Q: What does r2SCAN with HSE06 band edges give for CoAl on Si(100) (remark: this method failed its lab check)?
A: The Schottky barrier Φ_n is 0.55 eV and the Schottky barrier Φ_p is 0.57 eV.

Q: What does r2SCAN+rVV10 give for Pnma Pd3B(110) on R-3m B(01-12)?
A: The d_min (film–substrate) is 1.74 angstrom and the dipole-induced potential shift at the interface is -0.13 eV.

Q: What does HSE06+SOC give for the Ge₀.₃₁₂₅Si₀.₆₈₇₅/Ge₀.₆₂₅Si₀.₃₇₅ interface grown on Si₀.₇₅Ge₀.₂₅(001)?
A: The CBO (Ge0.625Si0.375 relative to Ge0.3125Si0.6875) is 0.130 eV, the VBO (Ge0.3125Si0.6875 relative to Ge0.625Si0.375) is -0.326 eV, the theoretical bandgap of Ge0.3125Si0.6875 is 1.009 eV and the theoretical bandgap of Ge0.625Si0.375 is 0.814 eV.

Q: What does r2SCAN+rVV10 give for monoclinic Al₂O₃(100) on α-Ta(110) (remark: this method missed its lab check)?
A: The out-of-plane ε_∞ of the film is 3.02.